{"formula": "Al4HfV2", "sg": "I4/mmm, No. 139", "xc": "r2SCAN", "volume [Å³/atom]": 16}
{"formula": "AuBr3Cs3Rb", "sg": "Amm2, No. 38", "xc": "PET-OMat-S (machine-learned potential)", "volume [Å³/atom]": 49}
{"formula": "AgAlS3Zn", "sg": "Cm, No. 8", "xc": "rev-vdW-DF2", "volume [Å³/atom]": 21}
{"formula": "Al3AsP2", "sg": "P-4m2, No. 115", "case": "at 2 GPa", "xc": "PBEsol", "volume [Å³/atom]": 21}
{"formula": "CsLiAu2F8", "sg": "Imm2", "xc": "r2SCAN", "volume [Å³/atom]": 18}
{"formula": "CdHgSeTe", "sg": "Pm, No. 6", "xc": "Stillinger-Weber (force field)", "volume [Å³/atom]": 31}
{"formula": "RbAuSeSO8", "sg": "P1", "xc": "r2SCAN", "volume [Å³/atom]": 16}
{"formula": "Al2GaIn3N6", "sg": "P3m1, No. 156", "case": "+1.2% biaxial strain in the (0001) plane", "xc": "AM05", "volume [Å³/atom]": 13}